| formula | system | functional | remark | result |
|---|---|---|---|---|
| H-terminated Si(110) (one H per surface Si atom) | etch step (*Si)SiF3 + HF(g) + NH3(g) → *SiH + NH3(g) + SiF4(g) (HF breaking the last Si-Si back bond, with NH3 as the proton's relay; once the site has reacted with 2 HF), computational cell spanning 1.25 nm² in the surface plane | HSE06-D3(BJ)//r²SCAN+rVV10 with a CCSD(T) cluster correction | r2SCAN+rVV10 missed its lab check on barriers; may include the relief of strain in an etched pit | reverse activation barrier with respect to the adsorbed final state 2.90 eV |
| Ge(100) (2×1) dimer surface, one OH and one H per dimer, OH on the same-side atom of successive dimers | reaction O-H* + SiH3(NiPr2) → O-SiH3* + HNiPr2 (first ligand exchange), cell cross-section 1.28 nm² parallel to the surface | HSE06-D3(BJ)//r²SCAN+rVV10 | r2SCAN+rVV10 missed its lab check on barriers; a higher saddle may lie on the way; the by-product is still bonded | Eb,rev referenced to the adsorbed products 0.40 eV |
| α-quartz SiO2(0001) with 9.7 OH per nm², all in geminal Si(OH)2 pairs | etch step (*O)2SiF2 + HF(g) + H2O(g) → (*O)SiF3 + *OH + H2O(g) (HF breaking the Si-O back bond, with H2O as the proton's relay), simulation cell with a 1.44 nm² cross-section parallel to the surface | ωB97M-V//r²SCAN+rVV10 | r2SCAN+rVV10 missed its lab check on barriers; a higher saddle may lie on the way; a lower path may exist; the saddle covers only a later part of the step; the saddle covers only part of the step | reverse barrier height referenced to the adsorbed products 0.56 eV |
| otherwise hydrogen-covered silicon (001)-(2×1) surface | reaction SiH2CH3* + H* → SiH2* + CH4(g) (elimination from an adsorbed fragment; the group's CH3 leaves with the other site's H) at neighbouring atoms of two dimers in one row (Ge-SiH2CH3 and Ge-H), cell cross-section 2.36 nm² parallel to the surface | RPBE//r²SCAN+rVV10 | not checked against measurements; the path's product lies well above the lowest | Eb,rev referenced to the adsorbed products 0.79 eV |